Computed values

| compound | symmetry | system | theory | remark | result |
|---|---|---|---|---|---|
| F-terminated Si(100)-(2×1) (one F per dimer atom) | - | intact adsorbed HNMe2, adsorption density 0.85 nm⁻² | r2SCAN on r2SCAN+rVV10 geometries | - | ΔE_vac relative to the adsorbate-free surface -0.78 eV |
| amorphous oxide with a metal composition of In:Ga:Zn = 10:1:1 | - | O atom (neighbours Ga at 1.86 Å (which has 4 O), In at 2.06 Å (5 O), In at 2.17 Å (3 O); 3.22 Å from the defect) at an O vacancy (charge 0; the missing O was bonded to 3 In; nearest metals In at 1.4 Å, In at 2.1 Å, In at 2.2 Å, In at 3.2 Å and In at 3.6 Å) | r2SCAN | such values missed their lab check; a learned potential made the glass | ¹⁷O quadrupolar coupling constant C_Q 6.02 MHz; electric field gradient asymmetry parameter 0.35 |
| amorphous In-Zn oxide (In:Zn = 1:1) | - | In atom (bonded to 5 O; 3.96 Å from the defect) at interstitial H (charge +1; as a hydroxyl; nearest metals In at 2.3 Å, Zn at 2.5 Å, In at 2.6 Å, In at 2.6 Å and In at 2.9 Å) | LAK on r2SCAN geometries | such values missed their lab check, which had only other elements; a learned potential made the glass | C_Q(¹¹⁵In) 175 MHz |
| β-Si3N4 | P63/m | Ge on Si's site next to a vacancy of N, charge +1, on the N site with 3 Si at 1.73 to 1.74 Å | r2SCAN | such values missed their lab check | initial-state ΔE_B(N 1s) w.r.t. perfect crystal (avg. of 2 atoms at r = 2.3 Å from defect center, lower-valued of 2 site types at this r) 0.27 eV; initial-state N 1s core-level shift (CLS, binding-energy scale) from pristine bulk for one atom in the shell 2.3 Å from the defect center, higher in value of the shell's 2 site classes 0.45 eV; initial-state N 1s core-level shift (CLS) in binding energy vs. pristine bulk, mean over 2 atoms 2.9 Å from the defect centre 0.56 eV; nitrogen 1s initial-state core-level shift (CLS) in binding energy with respect to the pristine crystal, for the one atom with the lower value among 2 inequivalent types 3.0 Å from the center of the defect 0.52 eV; initial-state N 1s core-level shift (CLS, binding-energy scale) from pristine bulk for one atom in the shell 3.0 Å from the defect center, higher in value of the shell's 2 site classes 0.77 eV; initial-state N 1s core-level shift ΔE_B with respect to the perfect crystal for the atom at 3.3 Å from the defect centre 0.91 eV |
| amorphous Al2O3 with 7.2 OH per nm² | - | reaction O-H* + HBpin → O-B(pin)* + H2 (HBpin = pinacolborane), 1.11 nm² cell | r2SCAN+rVV10 | one patch of a glass that a learned potential made; other bonds change too; the slab has a lower form | q_B(reacting B, TS) from Bader charge analysis 2.33 e |
| amorphous InGaZnO4 quenched at 270 K/ps | - | O atom (bonded to 4 Zn at 1.95 to 2.02 Å), pristine, quenched model 3 | r2SCAN with semicore states | such values missed their lab check; a learned potential made the glass | ¹⁷O quadrupolar coupling constant C_Q 2.20 MHz |
| reaction MoF* + H* → Mo* + HF* on Si-terminated hexagonal MoSi2(10-11) | - | - | harmonic transition-state theory on r2SCAN+rVV10//rev-vdW-DF2 | the same calculation in rev-vdW-DF2 missed its lab check on barriers; the saddle is only one stage's, and another may be higher; DFT didn't follow the whole path | log10 of the forward rate constant in site⁻¹ s⁻¹ at 200 °C and unit coverages -13.0; log10 of the forward rate constant in site⁻¹ s⁻¹ at 300 °C and unit coverages -8.1; log10 of the forward rate constant in site⁻¹ s⁻¹ at 400 °C and unit coverages -4.7; log10 of the reverse rate constant in s⁻¹ at 300 °C, per site at unit coverages 12.3 |
| bare NiSi (010) substrate (Pnma axes, b < a, c) | - | surface Ni atom (bonded to 5 Si, and to Ni of the adsorbate; 0.1 Å below the adsorbate-free surface's top heavy atom) beside reacted Ni(CO)4 (split into C3NiO3 (on Ni and Si) and CO (on Ni)), adsorption density 0.89 nm⁻² | r2SCAN ΔSCF on r2SCAN+rVV10 geometries | its lab check passed, but had no case like this; the thin slab distorts; the surface is metastable, as it has a lower form; its calibration, in a metal, may not carry over; other products may be lower | nickel 2p3/2 electron binding energy below the Fermi level after calibration against a single experimental peak 853.01 eV |
| α-cristobalite SiO2(101) with 4.9 single silanols per nm² | - | reaction O-Hf(MeCp)2(OMe)* + O3 → O-Hf(MeCp)(OMe)(MeCpO3)* (oxidant's insertion; following O-H* + Hf(MeCp)2Me(OMe) → O-Hf(MeCp)2(OMe)* + CH4; the grafted Hf is bonded to one O of the surface), 1.63 nm² cell | transition-state theory on RPBE//r2SCAN+rVV10 | not checked against measurements; one determinant describes ozone poorly | decadic logarithm of the rate per available site in 1/s, from the gas phase over the barrier, at 1 Torr and 100 °C 1.0; decadic logarithm of the rate per available site in 1/s, from the gas phase over the barrier, at 1 Torr and 200 °C 0.9; decadic logarithm of the rate per available site in 1/s, from the gas phase over the barrier, at 1 Torr and 300 °C 0.9; decadic logarithm of the rate per available site in 1/s, from the gas phase over the barrier, at 1 Torr and 400 °C 0.9 |
| gas-phase reaction TiCl3(NHiPr) → TiCl3(NH2) + propene | - | - | ωB97M-V//PBE0-D3(BJ) | not checked against measurements | enthalpy of activation at 298 K (one step) 267.3 kJ mol⁻¹; activation Gibbs energy ΔG‡ at 298 K and 1 bar for a single step 263 kJ mol⁻¹; activation Gibbs energy ΔG‡ at 500 K and 1 bar for a single step 260 kJ mol⁻¹; activation Gibbs energy ΔG‡ at 700 K and 1 bar for a single step 256 kJ mol⁻¹ |
| gaseous GeMe3(OCH2CF3)⁻ | - | doublet, anion of: trimethyl(2,2,2-trifluoroethoxy)germane | ωB97X-D3(BJ) | the ion is at best metastable | θ_max(C–Ge–O) 163 deg |
| hydroxylated m-ZrO2(-111) surface (4.5 bridging OH/nm²) | - | MoO2Cl2 adsorbed on a full inhibitor layer of bis(dimethylamino)dimethylsilane (bound by SiMe2(NMe2)2 + H* → SiC4H12N* + C2H7N; 2.3 per nm²), cell footprint 1.33 nm² | optB88-vdW//r2SCAN+rVV10 | not checked against measurements; the reference layer relaxed to a lower form | energy of molecular adsorption, with negative values meaning bound -0.43 eV |